* As3Ga5P2 (Imm2, no. 44), light: lamp, lifetime: 1, gap: HSE06, bands: semilocal: a photovoltaic cell's simulation (drift-diffusion, with HSE06's gap and AMSET on r2SCAN's bands) η_cell under lamp irradiation 30.8 %, open-circuit photovoltage under lamp light 0.83 V, I_sc per watt of incident lamp light 472 mA/W, PV cell fill factor in lamplight 79 %
* CdSe2Zn (P-4m2, no. 115), light: lamp, lifetime: 1, gap: HSE06, bands: semilocal, shift: 0.07: a photovoltaic cell's simulation (drift-diffusion from r2SCAN and HSE06, with an input set by hand) (remark: with an input set by hand) η_cell under lamp irradiation 31.2 %, open-circuit photovoltage under lamp light 0.88 V, I_sc per watt of incident lamp light 451 mA/W, PV cell fill factor in lamplight 79 %
* GePbS8Sn6 (Pm, no. 6): a photovoltaic cell's simulation (drift-diffusion, with HSE06's gap and AMSET on r2SCAN's bands) η_cell under lamp irradiation 6.7 %, PV cell fill factor in lamplight 59 %, I_sc per watt of incident lamp light 400 mA/W, open-circuit photovoltage under lamp light 0.29 V
* chalcopyrite magnesium silicon arsenide, light: lamp, lifetime: 1, gap: HSE06, bands: semilocal: a photovoltaic cell's simulation (drift-diffusion, with HSE06's gap and AMSET on r2SCAN's bands) η_cell under lamp irradiation 3.7 %, open-circuit photovoltage under lamp light 0.71 V, I_sc per watt of incident lamp light 72 mA/W, PV cell fill factor in lamplight 72 %
* AsI2SbZn4 (I-4, no. 82), light: lamp, lifetime: 1, gap: HSE06, bands: semilocal: a photovoltaic cell's simulation (drift-diffusion, with HSE06's gap and AMSET on r2SCAN's bands) η_cell under lamp irradiation 27.0 %, open-circuit photovoltage under lamp light 0.93 V, I_sc per watt of incident lamp light 373 mA/W, PV cell fill factor in lamplight 78 %
* HgSe5Zn4 (I-4, no. 82), light: lamp, lifetime: 1, gap: HSE06, bands: semilocal: a photovoltaic cell's simulation (drift-diffusion, with HSE06's gap and AMSET on r2SCAN's bands) η_cell under lamp irradiation 30.8 %, open-circuit photovoltage under lamp light 0.84 V, I_sc per watt of incident lamp light 469 mA/W, PV cell fill factor in lamplight 78 %